DFT results

ScCu2InO4 (C2/m)
functional: DFT (PBEsol)
ΔE_f: -1.79 eV per atom

MnBaPAs (#139), +1.6% biaxial strain in the (110) plane
functional: DFT (PBE)
theoretical E_gap: 0.00 eV

InGaCu2Se4 (#82)
functional: PET-OMat-S (machine-learned potential)
ΔE_f: -0.45 eV per atom

Co4Ag3CsF12 (#38)
functional: PBE+U
largest single-site spin moment (m_max): 2.770 μ_B

AlAgTl4H8 (#65)
functional: PET-MAD-S 1.6 (machine-learned potential)
ΔE_f: 0.36 eV per atom

Al4Ga2As3Sb3 (#8), -0.75% biaxial strain in the (100) plane
functional: DFT (PBEsol)
V/N: 25.6 Å³ per atom

Mg3Cd3SeTe5 (P3m1), +3.6% biaxial strain in the (10-10) plane, other dimensions held
functional: DFT (PBEsol)
harmonic mean of the directional hole effective masses: 0.262 m_0
strain energy E_s: 21.25 meV per atom
average in-plane stress (tensile positive): 2.789 GPa

GeAsSe, two-dimensional crystal, -1% uniaxial strain in its plane, at right angles to a shortest lattice vector
functional: DFT (PBE)
remark: without LO-TO splitting
ω_max(Γ): 315 1/cm